Simulation summary

Sr6RhSb2 (10-10) surface (space group P-62m), 7.5 Å thin film; PBEsol; surface energy 0.5 J/m2
L12 ZrRh3 (space group Pm-3m); PBEsol+DMFT; largest lasting moment of a d shell in the paramagnet 0.051 μB; largest instantaneous moment of a d shell 1.248 μB
Au3Cu (11-20) surface (space group R-3m), 4.3 Å thin film; PBEsol; work function 5.1 eV
BaPd2Ga (10-10) surface (space group P6_3/mmc), 7.6 Å thin film; mBEEF (remark: doubtful); density of states within about 0.2 eV of the Fermi level 0.675 states/eV per atom
In2Au2Sn (space group P-3m1), Ga_Au defect, 1 of 12 replaced; r2SCAN+SOC (remark: doubtful: it includes the strain energy of another functional's geometry); substitution energy 0.5 eV
Mg6PtGa2 (space group P31m), Pb_Mg defect (13-fold site), 1 of 36 replaced; HSE06; density of states within about 0.4 eV of the Fermi level 0.311 states/eV per atom
CaAl2SiO6 (space group Cc); BEEF-vdW; computed widest gap near the Fermi level 5.081 eV; computed gap between filled and empty levels 5.081 eV
δ-Al3Ni2, As_Al defect (11-fold site), 1 of 18 replaced; PBEsol; substitution energy 0.5 eV